Calculated properties

SiCl4 adsorbed on bare Si(111), with adatoms and rest atoms (2×2), coverage 0.65 per nm², intact
functional: r2SCAN+rVV10
remark: at best metastable, as a reacted form is lower in r2SCAN+rVV10
shortest nonbonded distance from adsorbate Cl to surface Si: 3.78 Å
largest change in Si-Cl bond length on adsorption: 0.004 Å